First-principles data

Crystal  Symmetry  Case  Theory  Remark  Result
Ti₂Cu₃  Cmcm  shear strain of +1.5% between the [001] and [100] directions  MACE-MPA-0 (machine-learned potential)  -  strain energy Es 0.595 meV atom⁻¹; shear stress τ 0.909 GPa
β-tin(II) sulfide  Cmcm  (010) in-plane biaxial strain of +1%  PBEsol  -  strain energy Es 1.883 meV atom⁻¹; mean in-plane normal stress in the tension-positive convention 1.344 GPa
AgScInAl  Pmmm  -1.5% uniaxial strain along [010]  MACE-MPA-0 (machine-learned potential)  -  strain energy Es 0.942 meV atom⁻¹; uniaxial stress σ (positive in tension) -1.011 GPa
K₂CeAg₂S₄  C2/m  uniaxial strain ∥ [001]: -4.5%  PET-OMat-S+D3(BJ) (machine-learned potential)  -  strain energy Es 8.087 meV atom⁻¹; uniaxial stress σ (positive in tension) -2.437 GPa
W  Im-3m  -1.5% uniaxial strain along [111]  GFN1-xTB (tight binding)  -  strain energy Es 5.179 meV atom⁻¹; uniaxial stress σ (positive in tension) -7.067 GPa
manganese monogermanide  P2₁3  uniaxial strain ∥ [001]: +1.5%  MACE-MPA-0 (machine-learned potential)  -  strain energy Es 1.833 meV atom⁻¹; uniaxial stress σ (positive in tension) 2.882 GPa
RuAg₂O₂F₄  C2/m  (010) in-plane biaxial strain of -1%  PET-OMat-S (machine-learned potential)  doubtful: it relaxed to a cell whose proportions differ from the given one's by over 8%  strain energy Es 0.111 meV atom⁻¹; mean in-plane normal stress in the tension-positive convention -0.129 GPa
Cs₂AuH₅  I4mm  (001) in-plane biaxial strain of -3%  SevenNet-l3i5 (machine-learned potential)  -  strain energy Es 2.455 meV atom⁻¹; mean in-plane normal stress in the tension-positive convention -0.601 GPa
D019 Ti3Sn  P63/mmc  +2% biaxial strain in the (0001) plane, other dimensions held  PET-OMAD-S (machine-learned potential)  -  strain energy Es 11.51 meV atom⁻¹; mean in-plane normal stress in the tension-positive convention 5.101 GPa
Ga₄Al₄Se₇S  P3m1  (0001) in-plane biaxial strain of +4.5%  r2SCAN+D3(BJ)  -  strain energy Es 34.99 meV atom⁻¹; mean in-plane normal stress in the tension-positive convention 4.771 GPa
Ag2ZnSnS3Te  Cm  +3% shear strain between [100] and [010]  SG4  -  strain energy Es 0.525 meV atom⁻¹; shear stress τ 0.230 GPa
hexagonal tungsten silicide  P6₂22  uniaxial strain ∥ [11̄00]: -0.8%  PBEsol  -  strain energy Es 1.114 meV atom⁻¹; uniaxial stress σ (positive in tension) -3.322 GPa
CsK₂TlCl₄  P2/m  (010) in-plane biaxial strain of +1%  PET-OMat-S (machine-learned potential)  -  strain energy Es 0.563 meV atom⁻¹; mean in-plane normal stress in the tension-positive convention 0.254 GPa
Sr₃Mg₂Ag₂Bi₄  P3̄m1  (0001) in-plane biaxial strain of +2.4%  vdW-DF2  -  strain energy Es 9.378 meV atom⁻¹; mean in-plane normal stress in the tension-positive convention 1.769 GPa
EuNiSn₃  I4mm  +1.6% equibiaxial strain in (001), other strain components zero  PET-OMat-S (machine-learned potential)  -  strain energy Es 5.057 meV atom⁻¹; mean in-plane normal stress in the tension-positive convention 2.025 GPa
Cu2SiSe3  Cc  +4.5% biaxial strain in the (100) plane, other dimensions held  PET-OMat-S (machine-learned potential)  -  strain energy Es 37.68 meV atom⁻¹; mean in-plane normal stress in the tension-positive convention 5.620 GPa
MoPt  Pmma  -1% uniaxial strain along [100]  MEAM (force field)  -  strain energy Es 1.681 meV atom⁻¹; uniaxial stress σ (positive in tension) -3.652 GPa
sodium lanthanum titanate  P4/mmm  uniaxial strain ∥ [110]: -0.8%  MACE-MPA-0 (machine-learned potential)  -  strain energy Es 0.599 meV atom⁻¹; uniaxial stress σ (positive in tension) -2.007 GPa
K₂BaPtO₄  I4̄m2  (001) in-plane biaxial strain of -2%  SevenNet-0 (machine-learned potential)  -  strain energy Es 7.490 meV atom⁻¹; mean in-plane normal stress in the tension-positive convention -3.338 GPa
Pt3NiS8  R-3m  +2.4% biaxial strain in the (10-10) plane, other dimensions held  rev-vdW-DF2  -  strain energy Es 6.879 meV atom⁻¹; mean in-plane normal stress in the tension-positive convention 2.438 GPa
Fe₄IrAl₅  P4/mmm  (001) in-plane biaxial strain of -0.8%  PET-OMat-S (machine-learned potential)  -  strain energy Es 1.144 meV atom⁻¹; mean in-plane normal stress in the tension-positive convention -1.902 GPa
bcc elemental silver  -  uniaxial strain ∥ [001]: +2.4%  EAM (force field)  -  strain energy Es -0.463 meV atom⁻¹; uniaxial stress σ (positive in tension) -0.396 GPa
Fe3Co4Pd  Pm  -1.5% biaxial strain in the (001) plane  PET-OMat-S (machine-learned potential)  -  strain energy Es 1.933 meV atom⁻¹; mean in-plane normal stress in the tension-positive convention -1.712 GPa
CsSn₂Br₅  I4/mcm  uniaxial strain ∥ [110]: +1.5%  CHGNet 0.3.0 (machine-learned potential)  -  strain energy Es 0.174 meV atom⁻¹; uniaxial stress σ (positive in tension) 0.087 GPa